Simulation summary

r2SCAN+U+rVV10 gives CNiO₅ [P1] a C24 of -1.0 GPa, a C25 of -1.0 GPa, a C26 of -12.6 GPa, a C34 of -2.5 GPa, a C35 of 0.4 GPa and a C36 of -0.9 GPa. Experimentally, CdSe (P63mc) has a defect level above the valence band of 0.64 eV (for Cr, single donor (0/+)). DD-RSH-CAM gives chromium at the cadmium position in hexagonal cadmium selenide an ε(1+/0) − E_v of 0.23 eV and a donor ionization energy (1+/0) of 1.87 eV. hybrid DFT (HSE06) predicts that the Sb 3d5/2 photoelectron line of ordered InSb₀.₁₂₅As₀.₈₇₅ [F-43m] has a Fermi-level-referenced binding energy (BE) of 524.48 eV. r2SCAN+rVV10 predicts that Ba₆I₃IrSe₂ [C2/m] has a calculated direct gap E_g^dir of 0.13 eV and a calculated band gap including spin-orbit coupling of 0.18 eV. DFT (r2SCAN) gives Ca₃In₂Mg [Cmmm] a lowest plasmon energy of 10.34 eV. r2SCAN+U+rVV10 predicts that CaCl₆Fe [C2/c] has a valence band DOS mass of 5.6 m0, a valence-band effective DOS at 300 K of 3.3e+20 cm^-3 and a VB1–VB2 splitting in the spin channel of the VBM of 0.00 eV. DFT (r2SCAN) gives IrO₆SrY [P-31c] a Curie transition temperature of 125 K, a spin-wave exchange stiffness D of 159 meV Å² and an exchange stiffness constant A_ex of 0.94 pJ/m. DFT (r2SCAN) gives ordered In₁.₅Ga₀.₅O₃ [Ia-3] (at 600 K) a median phonon MFP for thermal transport of 31 nm, a median speed of heat-carrying phonons of 3.1 km/s and a τ_median of heat-conducting phonons of 8.5 ps.